According to r2SCAN, the (10-10) surface of ScCuGe in P-62m (ending in ScCuGe over Cu and, on the other side, ending in Cu over Ge) has a mean specific surface energy of 1.75 J/m^2 and a mean tensile surface stress averaged over in-plane directions of 0.9 N/m.

At the r2SCAN level, the (100) surface of CaLaTi2O6 in Pmn21 (ending in CaLaO2 over 2 O and, on the other side, ending in 2 O over 2 Ti) shows a mean specific surface energy of 1.38 J/m^2 and a mean tensile surface stress averaged over in-plane directions of 1.2 N/m.

At the r2SCAN level, the (100) surface of HoZn3 in Pnma (ending in Zn over Zn and, on the other side, ending in Zn over HoZn) shows a mean specific surface energy of 1.37 J/m^2 and a mean tensile surface stress averaged over in-plane directions of 0.6 N/m.

According to r2SCAN, the (010) surface of Y3HfAs4 in Cmmm (ending in YHfAs2 over As and, on the other side, ending in Y2As over As) has a mean specific surface energy of 0.75 J/m^2 and a mean tensile surface stress averaged over in-plane directions of 1.5 N/m.

According to r2SCAN, a tetragonal RuIn3(001) slab in P42/mnm, #136 (half a layer of In termination above In and, on the other side, half a layer of In termination above RuIn) has a mean specific surface energy of 1.32 J/m^2 and a mean tensile surface stress averaged over in-plane directions of 0.6 N/m.

At the r2SCAN level, the (100) surface of Ca4YIn5 in P4/mmm (ending in Ca4Y over 5 In and, on the other side, ending in 5 In over Ca4Y) shows a mean specific surface energy of 0.98 J/m^2 and a mean tensile surface stress averaged over in-plane directions of 0.5 N/m.

At the r2SCAN level, a γ′-Co4N(100) slab (2 Co termination above Co2N and, on the other side, Co2N termination above 2 Co) shows a mean specific surface energy of 1.82 J/m^2 and a mean tensile surface stress averaged over in-plane directions of 2.5 N/m.

According to r2SCAN, a (11-20)-oriented surface of nowackiite (Cu6Zn3As4S12) (CuS termination above CuS and S and, on the other side, S termination above Cu and ZnS) has a mean specific surface energy of 0.45 J/m^2, an energy separation of unfilled surface states below the conduction-band bottom of 0.73 eV and a mean tensile surface stress averaged over in-plane directions of 0.3 N/m.

According to r2SCAN, the (11-1) surface of La2Ti3O9 in C2/m (ending in half a plane of O over LaTi2O2, 4 O and La2Ti2O2) has a mean specific surface energy of 1.22 J/m^2 and a mean tensile surface stress averaged over in-plane directions of 0.2 N/m.

According to r2SCAN, the (001) surface of SrPtCuGa2 in P4/nmm (ending in Ga over 2 Cu and, on the other side, ending in Sr over Pt) has a mean specific surface energy of 1.03 J/m^2 and a mean tensile surface stress averaged over in-plane directions of 1.0 N/m.

At the r2SCAN level, an A15 Mo3Ga(110) slab in Pm-3n, #223 (Ga termination above Mo and, on the other side, Mo termination above Mo and Mo) shows a mean specific surface energy of 2.86 J/m^2 and a mean tensile surface stress averaged over in-plane directions of 3.7 N/m.

According to r2SCAN+rVV10, a cubic Ba4TiP4(210) slab in P-43n, #218 (P (out of Ba5P2) termination above Ba, P, Ba2P (out of Ba5P), Ti, 4 Ba (out of Ba5P) and P and, on the other side, BaP (out of Ba5P) termination above 3 Ba (out of Ba5P), BaP (out of Ba2P), BaP5, Ti, Ba5P (out of Ba5P2) and Ba2P5) has a mean specific surface energy of 0.81 J/m^2, an energy of occupied surface states above the valence band maximum of 0.45 eV, an energy separation of unfilled surface states below the conduction-band bottom of 0.48 eV and a mean tensile surface stress averaged over in-plane directions of 0.4 N/m.

According to r2SCAN, a cubic Tb3Cu3Sb4(211) slab in I-43d, #220 (Sb termination above Tb and, on the other side, Cu termination above Sb) has a mean specific surface energy of 1.15 J/m^2 and a mean tensile surface stress averaged over in-plane directions of 1.0 N/m.

At the r2SCAN level, the (010) surface of Sc4AsTe3 in Cmmm (ending in Sc2AsTe over Sc and, on the other side, ending in Sc over 2 Te) shows a mean specific surface energy of 0.47 J/m^2 and a mean tensile surface stress averaged over in-plane directions of 1.7 N/m.

According to r2SCAN, the (111) surface of C15 ZrCo2 in Fd-3m (ending in half a plane of Zr over Co and, on the other side, ending in half a plane of Zr over 3 Co) has a mean specific surface energy of 2.43 J/m^2 and a mean tensile surface stress averaged over in-plane directions of 3.0 N/m.

At the r2SCAN level, a tetragonal Sc2Ni2Sn(110) slab in P4/mbm, #127 (Sc termination above 2 Sn and, on the other side, Ni termination above Sc2Ni2) shows a mean specific surface energy of 1.60 J/m^2 and a mean tensile surface stress averaged over in-plane directions of 1.2 N/m.